With HSE, we obtain for C16H10ClNO2 [P-1] a calculated minimum vertical gap between the valence and conduction bands of 3.37 eV and a bandgap calculated with spin–orbit coupling (SOC) of 3.35 eV.

Calculations on CuFeF6 [Fm-3m] with r2SCAN+U yield a magnetic moment per atom of 0.38 Bohr magnetons per atom.